Calculated properties

When the reaction [C6H6N]* + GaMe3 → Me* + [C6H6N]GaMe2 (GaMe3 = trimethylgallium) at a full inhibitor layer of aniline (bound by aniline + OH* → C6H6N* + H2O; 4.2 per nm²), less one molecule per cell, on amorphous HfO2 with 6.7 OH per nm² (1.19 nm² cell, gas at 10 Pa) is calculated with transition-state theory on ωB97M-V//r²SCAN+rVV10 (remark: not checked against measurements; from a constrained structure, not a true saddle; one patch of a glass that a learned potential made; the products lie above the transition state; with estimated vibrations), the common logarithm of the net per-site reaction rate in s⁻¹ at 150 °C, competition from other reactions ignored is -7.3, the common logarithm of the net per-site reaction rate in s⁻¹ at 250 °C, competition from other reactions ignored is -6.5 and the common logarithm of the net per-site reaction rate in s⁻¹ at 350 °C, competition from other reactions ignored is -6.0.